DFT results

| Compound | System | Functional | Remark | Defect level (+2/0) above E$_{V}$ of silicon [eV] | Defect level (+1/0) above E$_{V}$ of silicon [eV] |
|---|---|---|---|---|---|
| an O vacancy near the interface of SiO2 on Si(001) | 1.1 Å into the amorphous SiO2 from interface 1 | TASK | one site in one model; one charge is only metastable; the same calculation in HSE06 missed its lab check | -0.96 | -2.02 |